With HSE06, we obtain for Na_{Al} in alpha-Al₂O₃ (No. 167) (charge -1, spin 1/2, about C1 symmetry, nucleus: Al with 6 O at 1.84 to 2.01 Å, 1.87 Å from the atom with the most spin) (remark: the isotropic part lacks core polarization) a ²⁷Al Fermi contact coupling A_iso of -16.8 MHz and a b(²⁷Al) = (A∥ − A_iso)/2 of 1.06 MHz. Calculations on the (Hᵢ + Zn_{Al}) complex in w-AlN (charge +1, spin 1/2, about Cs symmetry, nucleus: Al with 4 N at 1.87 to 1.90 Å, 1.9 Å from the atom with the most spin, mean of 2 alike) with PBEsol on HSE06 geometries (remark: the isotropic part lacks core polarization) yield a ²⁷Al Fermi contact coupling A_iso of -13.3 MHz and a b(²⁷Al) = (A∥ − A_iso)/2 of 0.44 MHz. Calculations on the (Sb_{Sn} + Al_{Sn}) complex in cassiterite (SnO₂) (charge +1, spin 1/2, about C1 symmetry, nucleus: Al with 6 O at 1.85 to 2.12 Å, part of the defect, 2.12 Å from the atom with the most spin) with DD-PBE0 on HSE06 geometries (remark: the isotropic part lacks core polarization) yield a ²⁷Al Fermi contact coupling A_iso of -11.9 MHz and a b(²⁷Al) = (A∥ − A_iso)/2 of 0.92 MHz. Calculations on the (Al_{In} + Al_{In}) complex in c-In₂O₃ (charge +1, spin 1/2, on the In site with 6 O at a mean 2.18 Å and the In site with 6 O at a mean 2.19 Å, about C1 symmetry, nucleus: Al with 5 O at 1.84 to 1.95 Å, part of the defect, 2.85 Å from the atom with the most spin) with HSE06 (remark: the isotropic part lacks core polarization) yield a ²⁷Al Fermi contact coupling A_iso of -2.96 MHz and a b(²⁷Al) = (A∥ − A_iso)/2 of 0.52 MHz. With r2SCAN on HSE06 geometries, we obtain for Al on Ge's site next to Ga on Ge's site in rutile GeO2 (P42/mnm) (charge -1, spin 1/2, about Cs symmetry, nucleus: Al with 6 O at 1.84 to 1.98 Å, part of the defect, 1.98 Å from the atom with the most spin) (remark: the isotropic part lacks core polarization) a ²⁷Al Fermi contact coupling A_iso of -13.0 MHz and a b(²⁷Al) = (A∥ − A_iso)/2 of 0.56 MHz.